Computed values

F_O defect in amorphous InGaZnO<sub>4</sub> with a low mass density of 4.75 g cm⁻³, oxygen position formerly bound to one gallium (1.83 Å) and two indium atoms (2.10, 2.21 Å) / HISS (remark: a learned potential made the glass; not checked against measurements; one site in one model; includes a lasting rearrangement of the glass) / (−/+) thermodynamic transition level below the conduction band edge -0.09 eV